Calculated properties

formula; case; functional; remark; A_iso(¹⁷O) [MHz]; principal value of A(¹⁷O) with the smallest magnitude [MHz]; principal ¹⁷O HFCC (middle in magnitude) [MHz]; largest-magnitude ¹⁷O A-tensor principal component [MHz]
amorphous InGaZnO₄; "O atom (neighbours Ga at 1.82 Å (which has 3 O), Ga at 1.84 Å (4 O), Zn at 1.99 Å (4 O); 3.09 Å from the defect) at an O vacancy (charge +1; the missing O was bonded to 1 In, 1 Ga and 2 Zn; nearest metals Ga at 1.9 Å, Zn at 2.0 Å, In at 2.5 Å, Zn at 2.6 Å and Zn at 3.3 Å)"; LAK on r2SCAN geometries; "not checked against measurements; a learned potential made the glass; it may ionize in a larger cell; this form is never the stable one in HSE06"; -39.8; -32.7; -32.9; -53.7
amorphous Ga-Zn-O with Ga:Zn = 1:5; "O atom (neighbours Zn at 1.83 Å (which has 3 O), Zn at 1.93 Å (4 O), Zn at 1.94 Å (4 O); 3.13 Å from the defect) at an O vacancy (charge +1; the missing O was bonded to 1 Ga and 3 Zn; nearest metals Ga at 1.7 Å, Zn at 1.9 Å, Zn at 2.5 Å, Zn at 2.7 Å and Ga at 3.2 Å)"; r²SCAN; "not checked against measurements; a learned potential made the glass; this form is never the stable one in HSE06"; -46.4; -31.2; -31.5; -76.5
amorphous multicomponent oxide with In, Ga and Zn cations in a mole ratio of 2:1:1; "O atom (neighbours Zn at 1.90 Å (which has 3 O), In at 2.10 Å (4 O), Ga at 2.16 Å (4 O), In at 2.37 Å (6 O); 2.61 Å from the defect) at an O vacancy (charge +1; the missing O was bonded to 1 In, 1 Ga and 1 Zn; nearest metals Ga at 1.8 Å, In at 2.3 Å, Zn at 2.6 Å, Ga at 3.4 Å and Zn at 3.5 Å)"; LAK on r2SCAN geometries; "not checked against measurements; a learned potential made the glass; it may ionize in a larger cell; this form is never the stable one in HSE06"; -125; -109; -110; -155
amorphous multicomponent oxide with In, Ga and Zn cations in a mole ratio of 1:1:4; "O atom (neighbours Zn at 1.97 Å (which has 5 O), In at 2.09 Å (5 O), Zn at 2.10 Å (5 O), In at 2.22 Å (5 O); 2.57 Å from the defect) at interstitial H (charge 0; as H on metal; nearest metals Zn at 1.7 Å, In at 2.0 Å, Zn at 2.7 Å, In at 2.8 Å and Zn at 3.2 Å)"; LAK on r2SCAN geometries; "a learned potential made the glass; the structure isn't a minimum in HSE06; this form is never the stable one in HSE06"; -14.1; 2.0; 2.2; -46.6